First-principles data

- Cs2Al2P2S (space group C2/m, no. 12), (010) face, t_film = 4.0 Å: WC ionization potential 3.37 eV
- SrCaInN (space group Cmcm, no. 63), lead atom occupying a calcium lattice site, 1 out of 8: DFT-LDA density of states within about 0.4 eV of the Fermi level 0.334 states/eV per atom
- Nb4InC2P (space group P-6m2, no. 187), sulfur atom occupying a phosphorus lattice site, 1 out of 4: rVV10 substitution energy -0.34 eV
- β-TaNO, zinc atom occupying a tantalum lattice site, 1 out of 8: DFT-LDA (remark: doubtful) computed widest gap near the Fermi level 0.806 eV [experiment: undoped TaNO (P21/c): band gap = 2.5 eV]
- MgZn2S3 (space group Cmc21), neutral Zn vacancy, 48-atom cell, from the pure elements: MACE-MPA-0+D3(BJ) (machine-learned potential) formation energy 3.71 eV
- ZrTi2Pt9 (space group P4/mmm, no. 123), chromium atom occupying a titanium lattice site, 1 out of 4: r²SCAN substitution energy 2.02 eV
- RbK2IrH6 (space group Fm-3m, no. 225), neutral rubidium-on-potassium antisite defect, 30-atom host supercell: HSE computed widest gap near the Fermi level 4.687 eV, computed gap between filled and empty levels 4.687 eV
- WMoRuNi (space group Pmm2, no. 25), iron atom occupying a molybdenum lattice site, 1 out of 8: DFT-LDA (remark: doubtful: it includes the strain energy of another functional's geometry) substitution energy 0.07 eV
- InAsO4 (space group I41/amd, no. 141): DFT-LDA computed smallest direct gap 1.851 eV
- ordered Ca3Sn0.25Si0.75O (space group Im-3m, no. 229): GGA-PBEsol computed band gap 0.00 eV
- Ta4Ir5 (space group I4/mmm, no. 139), silver atom occupying an iridium lattice site (next to 6 Ir and 6 Ta), 1 out of 15: r²SCAN density of states within about 0.4 eV of the Fermi level 0.649 states/eV per atom
- BaRh2F12 (space group P-1, no. 2), two-dimensional structure, 2-layer: r²SCAN+D3(BJ) ionization potential 8.87 eV
- Rh5SiGe2 (space group Pmc21, no. 26): r²SCAN volume 13.9 Å³/atom
- Nb2WTiC4 (space group R3m, no. 160): HSE density of states within about 0.2 eV of the Fermi level 0.289 states/eV per atom
- Zr2TiGeO8 (space group C222, no. 21), niobium atom occupying a titanium lattice site, 1 out of 4: r²SCAN+D3(BJ) (remark: doubtful: it includes the strain energy of another functional's geometry) substitution energy 2.11 eV
- AgAl6 (space group R-3m), neutral Al vacancy (site 3 of 3), 28-atom cell, Ag-rich: r²SCAN+D3(BJ) (remark: doubtful) formation energy 1.05 eV